First-principles data

According to r2SCAN meta-GGA, the complex formed by magnesium on the hafnium site and tantalum on the hafnium site in hafnium(IV) oxide (HfO2) [Pca2_1, #29] (minimum-energy configuration at every charge state) (remark: not checked against measurements) has an Ω_rel for q = -2 with EF at the valence-band maximum of 1.5 Å^3 and a relaxation volume ΔV_rel of the -2 charge state, Fermi energy at the conduction band edge of -2.1 Å^3.

At the optB88-vdW//rev-vdW-DF2 level, the reaction SiCl2OC(CH3)(CHC(CH3)(O))* → SiClOC(CH3)(CHC(CH3)(O))* + Cl* on Sc/Si-terminated ScSi(010) (axes c < a < b) (remark: not checked against measurements) shows a reaction energy with each species adsorbed separately of -1.20 eV.

At the ωB97M-V//r²SCAN+rVV10 level, the ligand transfer F* + SiCl4 → Cl* + SiFCl3, which hands Cl to a top Ga atom (originally bonded to 5 F; already with 2 Cl in place of as many F) on fivefold site of GaF3(01-12) (cell area 2.01 nm²) (remark: not checked against measurements; other bonds change too; the ligand ends on another atom) shows a ΔE_rxn (separated reactants → separated products) of -0.89 eV and a ΔE_des of the gaseous product of 0.18 eV.

At the PBEsol (partly with r²SCAN force constants) + T-matrix and Boltzmann transport level, manganese on the gallium site in wurtzite gallium mononitride (1 × 10^20 defects per cm^3, each with charge +2 and 2 unpaired electrons, no scattering by free carriers, mean over crystal directions) (remark: the same calculation in r2SCAN missed its lab check on dopants that give free carriers; leaves out scattering by the defect's spin or reorientation; the change in the bonds probably reaches beyond the atoms calculated; from a small supercell, whose images affect the defect strongly) shows a κL (300 K, defect mass perturbation only) of 206 W/(m K).